elementary step CH3NC(CH2)NCH* + * → CH3NCCH2* + HCN* on Ru(10-11)
functional: optB88-vdW//rev-vdW-DF2
remark: the same calculation in rev-vdW-DF2 missed its lab check
barrier height from the adsorbed reactant to the transition state: 0.51 eV